Simulation summary

Calculations on Ag4Al2ScTi in P4/mmm, No. 123 with hybrid DFT (HSE06) yield a ΔHf of -0.20 eV/atom.

Calculations on ZrSnSe3Te in P3m1 (on the lattice of ZrTiSe3Te) with r²SCAN+rVV10 yield an electronic density of states near the Fermi level (within about 0.2 eV) of 0.221 states/eV per atom.

Calculations on BaSn2 in P-3m1 with DFT (r2SCAN) yield a frequency of the lowest Γ-point optical mode (negative values denote imaginary frequencies) of 85.69 1/cm.

With DFT-PBEsol, we obtain for Sn4S7Se in R3m a VRH shear modulus G of 26.34 GPa, a Young's modulus E in the Hill approximation of 64.90 GPa, a C11 of 78.12 GPa, a C12 of 22.27 GPa and a C13 of 18.82 GPa.

With DFT (r2SCAN), we obtain for stannite-type CdCu2SiTe4 an a-axis lattice constant of 6.148 Å, a unit-cell parameter c of 11.85 Å, a calculated density of 5.768 g cm⁻³, a mean nearest-neighbour distance of 2.595 Å, a shortest bond length from Cu to its first coordination sphere of 2.575 Å and a longest Cu bond length in the first coordination shell of 2.575 Å. Experiment gives CdCu2SiTe4 (I-42m) a = 6.11 Å (tetragonal) and a density of 5.8811 g/cm³ (tetragonal, calculated from X-ray cell).

Calculations on Sc2ZrGaC in P4/mmm with MACE-MPA-0 (machine-learned potential) (remark: without LO-TO splitting) yield a highest optical phonon frequency at Γ of 431 1/cm.

Calculations on AuCo2Fe2Ti in Imm2, No. 44 (+2% (001) biaxial strain) with DFT (LDA) (remark: doubtful) yield an electronic density of states near the Fermi level (within about 0.2 eV) of 0.852 states/eV per atom, a DOS spin polarization near EF of -42.40 % and a largest on-site spin moment of 2.271 μB.

With DFT (LDA), we obtain for Ta2CSb in P63/mmc an electronic density of states near the Fermi level (within about 0.2 eV) of 0.500 states/eV per atom.

With BEEF-vdW, we obtain for Ca4O12PbZr3 in Im-3m, No. 229 a compression modulus of 143 GPa.

With MN15-L, we obtain for KBaHgBi in F-43m a hole effective mass mh* harmonically averaged over directions of 0.439 m₀.

Calculations on Sc2SeTe in R3m, No. 160 with DFT-PBEsol yield a ΔHf of -1.48 eV/atom.

Calculations on Hg6SSe5 in P3m1, No. 156 with HISS yield a calculated band gap of 0.21 eV.